First-principles data

Calculations on indium vanadate-III with SCAN yield a heat of formation of -2.3 eV atom⁻¹.